Simulation summary

r2SCAN run on Ba6OSi2 (space group P21/c) finished: net spin moment = 0.00 Bohr magnetons per atom
r2SCAN run on Al3CaMg5Na3P8 (space group P1) finished: net spin moment = 0.00 Bohr magnetons per atom
r2SCAN run on Np3O8Th (space group Pm-3m) finished: net spin moment = 0.75 Bohr magnetons per atom
r2SCAN run on AgIn4Li3S8 (space group P-4) finished: net spin moment = 0.00 Bohr magnetons per atom
r2SCAN run on AsBiSc3 (space group Pnma) (remark: the magnetic order is undecided) finished: net spin moment = 0.14 Bohr magnetons per atom
PBEsol run on Nd2O4Sr (space group Cmcm) (remark: 4f moments left out) finished: net spin moment = 0.00 Bohr magnetons per atom
r2SCAN run on LiN6Ti5 (space group C2/m) finished: net spin moment = 0.00 Bohr magnetons per atom
r2SCAN run on Ba4Nb9O16 (space group I4/mmm) finished: net spin moment = 0.00 Bohr magnetons per atom
r2SCAN+U+rVV10 run on Cu6O8Sn (space group Fm-3m) finished: net spin moment = 0.00 Bohr magnetons per atom
r2SCAN+rVV10 run on F6Hg2KRb (space group Pmc21) finished: net spin moment = 0.00 Bohr magnetons per atom
r2SCAN+rVV10 run on CdGeN2 (space group I-42d) finished: net spin moment = 0.00 Bohr magnetons per atom
r2SCAN run on SiTaW2 (space group P4/nmm) finished: net spin moment = 0.00 Bohr magnetons per atom
r2SCAN run on Cu27Se16 (space group Pm) finished: net spin moment = 0.00 Bohr magnetons per atom
r2SCAN+rVV10 run on Ca3O8V2 (space group R-3m) finished: net spin moment = 0.00 Bohr magnetons per atom
r2SCAN+rVV10 run on CsCuS (space group Pnma) finished: net spin moment = 0.00 Bohr magnetons per atom
r2SCAN run on Mg3Si2Y4 (space group P2/m) (remark: the magnetic order is undecided) finished: net spin moment = 0.03 Bohr magnetons per atom
r2SCAN run on Hf3W3N (space group Fd-3m) finished: net spin moment = 0.00 Bohr magnetons per atom
r2SCAN run on As23Ga16SbSn3Zn5 (space group P1) finished: net spin moment = 0.00 Bohr magnetons per atom
optB86b-vdW run on Ru11TcO47Br (space group P1) finished: net spin moment = 0.00 Bohr magnetons per atom
r2SCAN+rVV10 run on AgCd4Al(BF4)4F12 (space group P-1) finished: net spin moment = 0.00 Bohr magnetons per atom
r2SCAN run on N11Nd3Si6 (space group P-421m) (remark: 4f moments left out) finished: net spin moment = 0.00 Bohr magnetons per atom
r2SCAN+rVV10 run on Cl4Cs2Mg (space group I4/mmm) finished: net spin moment = 0.00 Bohr magnetons per atom
r2SCAN run on thortveitite-type As2Mg2O7 finished: net spin moment = 0.00 Bohr magnetons per atom
r2SCAN+rVV10 run on AlAs2Ca3NaSe2 (space group P21/c) finished: net spin moment = 0.00 Bohr magnetons per atom
PBEsol run on In4LaNaNi4 (space group P2/m) finished: net spin moment = 0.00 Bohr magnetons per atom
PBEsol run on Sc8HfB12N2F (space group P-3m1) finished: net spin moment = 0.00 Bohr magnetons per atom
r2SCAN+rVV10 run on BPSi2 (space group I-42d) finished: net spin moment = 0.00 Bohr magnetons per atom
optB86b-vdW run on CsMg4SbTe3 (space group P-3m1) finished: net spin moment = 0.00 Bohr magnetons per atom
HSE06 run on Ag4O12Sn3Zn4 (space group R3m) finished: net spin moment = 0.00 Bohr magnetons per atom
r2SCAN+rVV10 run on Al3Sb3Te2Zn2 (space group Cmc21) finished: net spin moment = 0.00 Bohr magnetons per atom
r2SCAN run on AlLiN4Si2 (space group Pc) finished: net spin moment = 0.00 Bohr magnetons per atom
r2SCAN run on IrO6Y2 (space group P42/mnm) finished: net spin moment = 0.00 Bohr magnetons per atom